amorphous HfO2 with 6.7 OH per nm², reaction O-H* + Hf(OtBu)4 → O-Hf(OtBu)3* + tBuOH (Hf(OtBu)4 = tetrakis(tert-butoxo)hafnium), 2.39 nm² cell / HSE06-D3(BJ)//r2SCAN+rVV10 (remark: r2SCAN+rVV10 missed its lab check on barriers; one patch of a glass that a learned potential made) / barrier height measured from the adsorbed state 0.38 eV / transition-state energy referenced to the reactants at infinite separation -2.13 eV
the gas-phase reaction Rh(EtCp)(cod) → Rh(cod) + EtCp, cod: 1,5-cyclooctadiene / optB88-vdW//PBE0-D3(BJ) (remark: not checked against measurements) / ΔrH(298 K) 368.2 kJ/mol